First-principles data

With HSE06, we obtain for SrLaAg2Ge2 (P-3m1) a calculated band-gap energy of 0.0 eV.
Calculations on the NaCuC2(110) surface (P4/mmm) (15.8-Å-thick slab) with PBEsol yield an E_vac − E_CBM of 4.1 eV.
Calculations on the (001) surface of Na6MgSn2 (C2/m) (9.2 Å film) with r2SCAN yield an E_vac − E_CBM of 2.6 eV.
With HSE06, we obtain for Ti_Pd (site 2 of 2) in alpha-NbPd3 (site fraction 1/27) an energy of substitution of 1.1 eV.
With r²SCAN+D3(BJ), we obtain for Ta_Ca (10-fold site) in Ca3SiO (Imma) (site fraction 1/18) (remark: doubtful: it includes the strain energy of another functional's geometry) an energy of substitution of 3.8 eV.
With r2SCAN, we obtain for Ni_Cu in CuFeCoGe2 (P2/c) (site fraction 1/6) a unit-cell parameter a of 3.860 angstrom, a b lattice parameter of 6.604 angstrom, a unit cell dimension c of 4.903 angstrom, an average bond length at the dopant site (12 nearest neighbors) of 2.559 angstrom and a change in average atomic volume of -0.357 %.
With r2SCAN, we obtain for CoPd2Ge5Sb3 (P1) a density of states within about 0.4 eV of the Fermi energy of 0.354 states/eV per atom.
With r2SCAN, we obtain for the Ba2NiB2O6(010) surface (C2/m) (7.9-Å-thick slab) a highest spin moment of any atom of 1.723 Bohr magnetons.
Calculations on C_Si^{0} (next to 3 C) in Si3C (P-3m1) (32-atom host supercell) with HSE06 yield a density of states within about 0.4 eV of the Fermi energy of 0.124 states/eV per atom.
With PBEsol, we obtain for Se_S in ordered YTe0.5S0.5 (P6_3/mmc) (site fraction 1/8) an energy of substitution of 0.6 eV.
With HSE06, we obtain for O_i^{0} in Lu2ScAlO6 (R3) (40-atom host supercell) a calculated maximum bandgap in the neighbourhood of the Fermi energy of 5.696 eV and a calculated HOMO-LUMO gap of 5.696 eV.
With PBEsol, we obtain for the ordered In0.8Ga0.2Te0.6Se0.4(010) surface (R3m) (8.4-Å-thick slab) an electron work function of 4.5 eV.
Calculations on Ag_Al in beta1-Cu3Al (site fraction 1/8) with PET-MAD-S 1.6 (machine-learned potential) yield an energy of substitution of 1.4 eV.
Calculations on Ge2SbS3 (P-1) with LDA yield a density of states within about 0.4 eV of the Fermi energy of 0.201 states/eV per atom.
With PET-OMat-S (machine-learned potential), we obtain for Pt_Au^{0} in Pt6AuIn (P4/mmm) (pure-element reservoirs, 32-atom supercell) a defect formation enthalpy ΔHf of -0.2 eV.
With r²SCAN-L, we obtain for Vac_Mg^{0} in MgGa3 (Pm-3m) (32-atom host supercell) (remark: doubtful) a density of states within about 0.4 eV of the Fermi energy of 0.417 states/eV per atom.
Calculations on Sc substituting for Ti in Zn2TiO4 (P4322) (1 in 4) with MACE-MPA-0 (machine-learned potential) yield an energy of substitution of 0.4 eV.
With HSE06, we obtain for Pb3CdSSe3 (P4mm) a V/N of 27 Å³ per atom.
Calculations on the (010) surface of Cd2HgSe2Te (Cm) (11.0 Å film) with r2SCAN yield an ionisation energy of 5.6 eV.
With B3LYP, we obtain for Ag_Au in CsRb2Au3As2 (R-3m) (site fraction 1/12) (remark: doubtful: it relaxed to a cell whose proportions differ from the given one's by over 8%) a calculated maximum bandgap in the neighbourhood of the Fermi energy of 2.125 eV and a calculated HOMO-LUMO gap of 2.125 eV.
With PET-OMat-S (machine-learned potential), we obtain for the NbFeGe(010) surface (Pnma) (3.8-Å-thick slab) a surface energy σ of 1.9 J m⁻².
With r2SCAN, we obtain for the BaMo3Te3(0001) surface (P6_3/m) (6.8-Å-thick slab) an electron work function of 3.1 eV.
With PBEsol, we obtain for YGeS (P4/nmm) a bulk modulus B0 of 88 GPa.
With HSE06, we obtain for MgAu8Ga2 (C2/m) a density of states within about 0.4 eV of the Fermi energy of 0.211 states/eV per atom.